Simulation summary

r²SCAN+rVV10 run on bare wz-ZnO(10-10), ligand transfer O* + MoF6 → O-MoF5* + F*, which hands F to a top Zn atom (originally bonded to 3 O), 1.34 nm² cell (remark: the saddle may be that of another motion) finished: Bader charge on the reacting Zn atom in the transition state = 1.34 e, Bader charge on the reacting O atom in the transition state = -1.03 e, Bader charge on the reacting Mo atom in the transition state = 3.08 e, Bader charge on the reacting F atom in the transition state = -0.76 e